RPBE//r2SCAN+rVV10 run on amorphous SiO2 with 4.1 F/nm², ligand transfer F* + SiCl(CH3)3 → Cl* + SiF(CH3)3, which hands Cl to a top Si atom (originally bonded to 3 O and 1 F), 1.45 nm² slab cell (remark: r2SCAN+rVV10 missed its lab check on barriers; one patch of a glass that a learned potential made; the surface is metastable, as it has a lower form) finished: ΔE‡ relative to the adsorbed state = 2.06 eV, relative energy of the transition state, with the separated reactants as zero = 2.32 eV, E_TS − E_products(ads) = 0.79 eV, effective barrier including desorption, defined as the largest rise from any state to a later state = 2.32 eV
HSE06-D3(BJ)//r2SCAN+rVV10 run on clean adatom-covered Ge(111)-(2×2) surface, reaction SiH3CH3(g) → SiH3* + CH3* (dissociative adsorption; SiH3 goes to the Ge rest atom and CH3 to the Ge adatom) at an adatom and the nearest rest atom (bare Ge and bare Ge), in-plane supercell area 1.66 nm² (remark: r2SCAN+rVV10 missed its lab check on barriers) finished: transition-state energy relative to the adsorbed state = 1.62 eV, ΔE‡ measured from the infinitely separated reactants = 1.16 eV, reverse barrier = 2.25 eV, overall energy barrier (largest rise from any state to a later one) = 1.62 eV